At the rev-vdW-DF2//r²SCAN+rVV10 level, the reaction [C6H4N3]* + Ru(tmm)(CO)3 → [C6H4N3]Ru(tmm)(CO)2* + CO (Ru(tmm)(CO)3 = tricarbonyl(trimethylenemethane)ruthenium) at a full inhibitor layer of benzotriazole (bound by benzotriazole + NH2* → C6H4N3* + NH3; 3.4 per nm²), less one molecule per cell, on amorphous Si3N4 surface with 4.3 NH2 nm⁻² and 4.3 NH nm⁻² (lateral cell area: 1.16 nm²) (remark: not checked against measurements; its edge-sharing tetrahedra may be unusually reactive; one patch of a glass that a learned potential made; the slab has a lower form) shows a reaction energy (from the separated reactants to the adsorbed products) of 0.79 eV and a reaction energy (from the separated reactants to the separated products) of 0.79 eV. According to r²SCAN with HSE06 band edges, interstitial arsenic in orthorhombic silicon carbodiimide nitride (space group Aea2) (using elemental reference phases for the atomic chemical potentials) (remark: a lower state may be missing; not checked against measurements) has a formation energy with Fermi level in mid gap of 3.76 eV and a most stable charge with Fermi level in mid gap of 0.00 e. At the DD-PBE0 on HSE06 geometries level, Mg on Sn's site in rutile SnO2 (space group P42/mnm) (charge +1, spin 3/2, about Cs symmetry, nucleus: Mg with 6 O at 1.96 to 2.22 Å, part of the defect, 2.18 Å from the atom with the most spin) (remark: a lower, rearranged state exists; the ground state is unsure; the isotropic part lacks core polarization) shows an isotropic ²⁵Mg hyperfine coupling a of 1.60 MHz and an axial ²⁵Mg hyperfine coupling b (A∥ = a + 2b) of 0.04 MHz. According to harmonic transition-state theory on rev-vdW-DF2, CH3NH(ads) → CH3N(ads) + H(ads) on the Ru(10-11) surface (remark: this method missed its lab check on barriers) has a log10 of the forward rate constant in s⁻¹ (200 °C) of 7.8, a log10 of the forward rate constant in s⁻¹ (300 °C) of 8.8, a log10 of the forward rate constant in s⁻¹ (400 °C) of 9.6 and a log10 of the backward rate constant in s⁻¹ (300 °C, per site at unit coverages) of 0.5. According to harmonic transition-state theory on optB88-vdW//rev-vdW-DF2, the loss of C2H5 from Al(C2H5)3* to give Al(C2H5)2* + C2H5* on Al-terminated θ-CuAl2(001) already covered by 6.2 C2H5 per nm² (simulation cell of 1.46 nm² in the surface plane) (remark: the same calculation in rev-vdW-DF2 missed its lab check on clean surfaces' barriers; the surface itself rearranges; the layer rearranges into a higher form than its reference, and a lower one may exist; may be too fast, as any rise to the separated fragments isn't counted) has a log10 of the forward rate constant in s⁻¹ (200 °C) of -17.8, a log10 of the forward rate constant in s⁻¹ (300 °C) of -13.2, a log10 of the forward rate constant in s⁻¹ (400 °C) of -10.0 and a log10 of the reaction probability per collision from the gas (300 °C, if the layer doesn't block it) of -23.9. At the r2SCAN meta-GGA level, Ni on W's site in WSi2 (space group I4/mmm) shows a Bader charge of Ni of -0.12 e, a magnetic moment of Ni of 0.0 μB, a relaxation volume of -2.0 Å³, a shortest Ni-Si distance of 2.52 Å and a shortest Ni-W distance of 3.16 Å. According to r²SCAN+rVV10, tetragonal (P42/nmc) Hf0.5Zr0.5O2 with Ce on 12.5% of the cation sites (stress-free, one quasi-random Hf14Zr14Ce4O64 cell) (remark: not checked against measurements) has a Hill bulk modulus of 191 GPa and a Hill shear modulus of 69 GPa. According to LAK on r²SCAN geometries, an O atom (bonded to 2 In and 1 Ga; 3.90 Å from the defect) at interstitial H (charge -1; as a hydroxyl; nearest metals In at 2.5 Å, In at 2.7 Å, Zn at 2.7 Å, In at 2.7 Å and In at 2.9 Å) in low-density a-InGaZnO4 (ρ = 5.53 g/cm³) (remark: such values missed their lab check; a learned potential made the glass; metals trap two of the electrons, and in HSE06 such forms are almost never as stable as charge +1; includes a lasting rearrangement of the glass) has a quadrupole coupling C_Q of ¹⁷O of 4.34 MHz.